Computed values

Crystal; Space group; Theory; Excess enthalpy over a mechanical mixture of Ama2 Sr2GeSe4 and Ama2 Pb2GeSe4 [meV per atom]
SrPbGeSe4; Ama2; GGA-PBEsol; -10.62